Q: What does r2SCAN on HSE06 geometries give for the Fe(Ga)–V(Ga) center in hexagonal GaN (charge -3, spin 5/2, about C1 symmetry, nucleus: Ga with 4 N at 1.92 to 1.96 Å, 3.2 Å from the atom with the most spin, the lower in isotropic coupling's size of 2 such)?
A: The CQ(⁶⁹Ga) is -8.00 MHz and the Voronoi atomic spin population ρ is 0.010 electrons.